| Formula | Space group | Functional | Remark | Mixing energy relative to In and Sb in the I4/mmm structure [meV/atom] |
|---|---|---|---|---|
| indium monoantimonide | P4/mmm | PW91+SOC | doubtful: it includes the strain energy of another functional's geometry | -31.01 |